Computed values

formula & space group & system & method & result & experiment \\
\hline
rubidium copper aluminum nitride (RbCuAlN2) & P-4m2, No. 115 & under biaxial strain of +0.5% in the (001) plane & DFT (PBEsol) & DOS near EF (about ±0.2 eV) 0.528 states/eV per atom; electron spin polarization in an energy window around EF 25.66 %; largest local magnetic moment (spin contribution) 0.250 μ_B; total energy per atom referenced to zero strain 0.393 meV/atom; half-trace of the in-plane stress tensor (compression negative) 0.722 GPa & - \\
lead titanium tin oxide (Pb2TiSnO6) & P4mm, No. 99 & - & DFT (PBEsol) & min. optical phonon freq. at Γ (imag. as negative) -90.61 1/cm; orientationally averaged electronic relative permittivity εr,∞ 6.770 & - \\
GeSc2Se2Te2 & I-4m2, No. 119 & under biaxial strain of +0.8% in the (001) plane & r2SCAN meta-GGA & lattice constant a 5.717 angstrom; unit-cell parameter c 11.56 angstrom; density 5.061 g/cm3; average nearest-neighbor distance ⟨dNN⟩ 2.800 angstrom; minimum first-shell distance around Te 2.844 angstrom; distance from tellurium to the furthest atom in its first coordination sphere 2.936 angstrom & - \\
mercury antimonide (HgSb3) & I4/mmm, No. 139 & - & r2SCAN meta-GGA & ΔHf 0.3 eV/atom & - \\
Pb3GeSn2 & P3m1 & - & WC & theoretical energy band gap 0.0 eV & - \\
MoWO6 & Amm2 & +1.6% biaxial strain in the (001) plane, other dimensions held & DFT-LDA & theoretical energy band gap 1.2 eV & - \\
2H-Si & - & - & CHGNet 0.3.0 (machine-learned potential) & Hill shear modulus 46.85 GPa; Young's modulus (Voigt–Reuss–Hill average) 118.6 GPa; elastic stiffness constant C11 144.4 GPa; elastic stiffness constant C12 58.73 GPa; elastic stiffness constant C13 47.59 GPa; elastic stiffness constant C33 162.8 GPa & Si (Fd-3m): shear modulus 66.2 GPa, Young's modulus 169 GPa (along cantilever length) \\
Li2SeO4 & Cmcm, No. 63 & lattice parameters set to Li2SO4 values & DFT (PBEsol) & static k value 10 & - \\